r2SCAN predicts that the basal-plane full screw dislocation in gallium nitride (GaN) [P6₃mc] (Burgers vector 1/3⟨11-20⟩, line along ⟨11-20⟩, core structure: glide set, reconstructed with a double period, dipole array with cores 16 Å apart) (remark: not checked against measurements) has a minimum Ga-N bond length in the core of 1.89 angstrom, a largest Ga–N bond distance in the core region of 2.12 angstrom, a N–N bond distance in the core of 1.55 angstrom and a Ga–Ga bond distance in the core of 2.54 angstrom.